Calculated properties

## Si(110) slab with every first-layer Si singly terminated by H, surface Si atom (bonded to 3 Si, and to Mo of the adsorbate; level with the adsorbate-free surface's top heavy atom) beside the adsorbed product of the step Si-H* + MoO2Cl2 → Si-MoO2Cl* + HCl, surface concentration Γ = 0.80 nm⁻²
r2SCAN ΔSCF on r2SCAN+rVV10 geometries results
remark: its lab check passed, but had no case like this; the product may have lower forms
BE(Si 2p3/2) relative to E_vac of the surface prior to adsorption (single-line experimental calibration): 103.96 eV
XPS chemical shift of Si 2p3/2 from the substrate component: 0.08 eV
initial-state contribution to the substrate-referenced silicon 2p3/2 binding-energy shift: -0.02 eV
final-state term of ΔEB(Si 2p3/2) relative to the substrate peak: 0.10 eV

## oxygen vacancy with incorporated nitrogen near the interface between amorphous HfO2 and the amorphous In3GaZn2O8 beneath it, a-In3GaZn2O8 side of interface 1, d = 2.9 Å
HSE06 results
remark: one site in one model; the glass itself may hold the carrier; this method missed its lab check
(+2/-1) charge transition level above the VBM of amorphous In3GaZn2O8: 1.53 eV

## gaseous Ir(NH2)3⁺, doublet, cation of: triamidoiridium
ωB97X-D3(BJ) results
distance between the central Ir atom and a coordinating N atom: 1.844 angstrom
nitrogen–iridium–nitrogen angle: 120 °

## gas-phase dissociative electron attachment e⁻ + Hf(OEt)4 → Hf(OEt)3 + OEt⁻
r2SCAN-D4//ωB97X-D3(BJ) results
remark: not checked against measurements
thermodynamic threshold energy at 0 K: 3.33 eV

## hexagonal Pd2Si [P-62m, #189], Si_i center
r2SCAN results
remark: not checked against measurements; the crystal distorts easily, so it may depend on the cell
E_f,eff (300 °C, stoichiometric composition): 0.54 eV

## isolated TiO2(100) slab of 8 cation layers cleaved from bulk anatase (I41/amd), 2×1 slab, coverage of 7 H2O per 72 Å² on each face
PBEsol on r2SCAN+rVV10 geometries results
remark: the same calculation in r2SCAN+rVV10 missed its lab check
surface formation energy (mean of both faces, relative to the crystal and free H2O at 0 K): -0.7 J/m2
adsorption energy per H2O relative to the bare film (negative if favorable): -0.861 eV

## gas-phase dissociative electron attachment e⁻ + GaMe(iPr) → GaMe + iPr⁻
ωB97M-V//ωB97X-D3(BJ) results
remark: not checked against measurements
thermodynamic threshold energy at 0 K: 1.26 eV

## monoclinic (P21/c) Hf0.5Zr0.5O2 with Al on 3.12% of the cation sites, Y on 3.12% of the cation sites and compensating vacancies on 1.56% of the O sites, stress-free, one quasi-random Hf15Zr15AlYO63 cell
HSE06 results
εr^S (static, mean): 18.1
lowest eigenvalue of the clamped static dielectric tensor: 15.7
middle eigenvalue of the static dielectric tensor at fixed strain: 18.9
highest principal static k value at fixed strain: 19.7

## fragmentation of gaseous ZnH(NiPr2) into ZnH and NiPr2⁻ upon electron capture
B2GP-PLYP-D3(BJ)//ωB97X-D3(BJ) results
remark: not checked against measurements
thermodynamic threshold energy at 0 K: 2.42 eV

## tetragonal P42/nmc phase of Hf0.5Zr0.5O2 with 1.56% of the O sublattice left vacant without charge compensation, fully relaxed, single Hf16Zr16O63 SQS
LDA results
remark: the same calculation in r2SCAN+rVV10 missed its lab check
ΔE vs. Pca2_1: 37.4 meV per formula unit

## cubic W [Im-3m, #229], V_W-mediated Mg_W diffusion, path: the lowest for long-range travel
r2SCAN results
migration barrier: 1.93 eV

## H-Ge(111) surface with each top Ge atom singly terminated, etch step (*Ge)3GeH + HF(g) + H2O(g) → (*Ge)3GeF + H2(g) + H2O(g) (HF replacing H, with H2O as the proton's relay), supercell cross-section 1.25 nm²
r2SCAN+rVV10 results
remark: its k-points omit Γ, so the gap may be too wide
E_LUMO of the reacted slab (E_vac = 0, any gas product removed): -3.51 eV

## gas-phase reaction Rh(acnac)3 + NH3 → Rh(NH2)(acnac)2 + Hacnac, acnac: 4-methylamino-3-penten-2-onato
PBE0-D3(BJ) results
remark: not checked against measurements
298 K reaction enthalpy: 145.5 kJ/mol
reaction entropy ΔSr (298 K, 1 bar): 92 J/(mol K)

## amorphous Al2O3 film surface with an areal OH density of 7.2/nm², reaction Mo(CO)6 → Mo(CO)5* + CO at a full inhibitor layer of butylphosphonic acid (bound by BuPO3H2 + OH* → PC4H10O3* + H2O; 5.4 per nm²), less one molecule per cell,, lateral cell area 1.11 nm², under 10 Pa of gas
transition-state theory on r2SCAN+rVV10 results
remark: not checked against measurements; from a constrained structure, not a true saddle; one patch of a glass that a learned potential made; the reference layer relaxed to a lower form; the slab has a lower form; with estimated vibrations
log10 of the prefactor of the reaction from the adsorbed state in s⁻¹ at 250 °C: 12.3
log10 of the rate constant from the adsorbed state in s⁻¹ at 250 °C: -34.1

## cubic Rh [Fm-3m, #225], substitutional P on the Rh site at the 1/2⟨110⟩ 60° dislocation, 1/2⟨110⟩(111) slip system, dislocation line along ⟨110⟩, one defect every 8.0 Å along the dislocation
r2SCAN on PBEsol geometries results
remark: this method missed its lab check in other metals
defect–dislocation binding energy, positive for attraction: 0.95 eV

## elementary step (CH3)3CNH* → (CH3)3CN* + H* on the N-terminated (10-11) surface of ε-phase TaN
r2SCAN+rVV10//rev-vdW-DF2 results
remark: the same calculation in rev-vdW-DF2 missed its lab check
activation energy (Ea) relative to the adsorbed reactant state: 0.77 eV

## α-quartz SiO2 [P3221], Zr on Si's site next to interstitial H, charge 0, spin 1/2, about C1 symmetry
HSE06 results
remark: this charge is never the stable one
N↑ − N↓ summed over all H atoms: 0.02 electrons
N↑ − N↓ summed over all O atoms: 0.30 electrons
N↑ − N↓ summed over all Si atoms: 0.09 electrons
N↑ − N↓ summed over all Zr atoms: 0.59 electrons

## gas-phase reaction TaBr4 → TaBr3 + Br
a collision-limit estimate on CCSD(T)//PBE0-D3(BJ) results
remark: not checked against measurements; a ground state's spin is unsure
upper bound on log10(k∞/s⁻¹) at 200 °C: -23.1
upper bound on log10(k∞/s⁻¹) at 300 °C: -16.0
upper bound on log10(k∞/s⁻¹) at 400 °C: -11.0

## orthorhombic TiSi2 [Fddd, #70], Al replacing Si at a stacking fault with (001) fault plane, 1/4[110] translation, with b the shortest axis and c the longest
r2SCAN results
Bader charge on Al at the site closest to the fault plane: 0.98 e
distance between aluminum and its closest atom, for Al on the site nearest the fault plane: 2.564 angstrom
aluminum Bader net charge away from the fault (bulk-like site): 1.00 e
nearest-neighbor distance of Al far from the fault: 2.552 angstrom
defect relaxation volume away from the fault, in the bulk-like region: 3.5 Å³

## adsorbed Nb monomer on two Nb monolayers grown pseudomorphically on Mo(110)
r2SCAN+rVV10 results
remark: functionals disagree on its spin; the added element's arrangement is assumed
distance to the closest Nb atom at the transition state for the easiest surface hop: 2.53 angstrom
adatom height at the transition state of the easiest hop, relative to the clean surface's outermost atom: 1.97 angstrom
Bader charge at the saddle point of the lowest-barrier hop: 0.00 e
adatom spin moment magnitude (Hirshfeld) at the lowest-barrier hopping saddle point: 1.67 Bohr magnetons

## rutile TiO2 supercell (8 formula units) with 1 Hf substituting for Ti, (001) film biaxially strained by +2%, P1 structure, indexed on the parent rutile cell with a ≤ b
PBEsol results
remark: not checked against measurements; functionals disagree on how polar it is; the cell is polar, so this may be a frozen ferroelectric's response; undoped rutile TiO2 comes out much too soft; includes local shifts around the defects
ionic polarization calculated from formal charges: 7.2 μC/cm2

## amorphous phase of In-Ga-Zn-O with 3:1:2 cation stoichiometry, O atom (neighbours In at 2.03 Å (which has 5 O), Ga at 2.08 Å (4 O), In at 2.14 Å (6 O), In at 2.19 Å (6 O); H at 2.29 Å; 2.29 Å from the defect) at interstitial H (charge -1; as H on metal; nearest metals Ga at 1.8 Å, In at 1.8 Å, Zn at 2.9 Å, In at 3.0 Å and In at 3.3 Å)
r2SCAN ΔSCF results
remark: not checked against measurements; a learned potential made the glass; usually not the lowest form at this charge; without the cell's charged background, about 0.2 eV higher per unit of positive charge
O 1s core-level binding energy shift relative to the O average in the defect-free film: 0.05 eV

## trigonal La2O3 [P-3m1, #164], A-type structure, in shear on (10-11) along [-12-10], other stresses relaxed
r2SCAN results
remark: the indices depend on the axes' setting, which may be turned 180° about c from the usual one
length of the most stretched La–O bond at 0% shear strain: 2.726 angstrom
length of the most stretched La–O bond at 1.4% shear strain: 2.756 angstrom
length of the most stretched La–O bond at 3.5% shear strain: 2.801 angstrom
length of the most stretched La–O bond at 7% shear strain: 2.884 angstrom
length of the most stretched La–O bond at 10.5% shear strain: 2.975 angstrom
length of the most stretched La–O bond at 14% shear strain: 3.073 angstrom

## reaction Cu(Me-amd)* + O* → Cu* + CH3NC(CH3)(O)NCH3* on Cu(111), Me-amd: N,N'-dimethylacetamidinate
harmonic transition-state theory on r2SCAN+rVV10//rev-vdW-DF2 results
remark: the same calculation in rev-vdW-DF2 missed its lab check on barriers; no saddle was found on the path
log10 k_fwd (s⁻¹ per site, unit coverages) at 200 °C: -4.2
log10 k_fwd (s⁻¹ per site, unit coverages) at 300 °C: -1.2
log10 k_fwd (s⁻¹ per site, unit coverages) at 400 °C: 0.8
log10 of the reverse reaction rate per site in s⁻¹ at unit coverages and 300 °C: 11.8